Simulation summary

Mo2Re (space group Fmmm) by PET-OMAD-S (machine-learned potential) -> volume 15.1 Å³ per atom
Mg6As2BiSb (space group Fmm2) by DFT-PBEsol -> volume 27.1 Å³ per atom
ordered In0.5Ga0.5Sb (space group Pmn2_1) by DFT (LDA) -> volume 30.6 Å³ per atom
WTi2VO8 (space group C222) by SevenNet-l3i5 (machine-learned potential) -> volume 12.3 Å³ per atom
ordered In0.5Al0.5Bi (space group R-3m) by PET-MAD-S 1.6 (machine-learned potential) -> volume 28.4 Å³ per atom
Pb2ZrTiO6 (space group P4mm) by DFT-r2SCAN -> volume 13.7 Å³ per atom
SiGeN2O (space group P2_1) by MACE-MPA-0 (machine-learned potential) -> volume 13.2 Å³ per atom
WAu7 (space group Im-3m) by PET-OMat-S (machine-learned potential) -> volume 17.8 Å³ per atom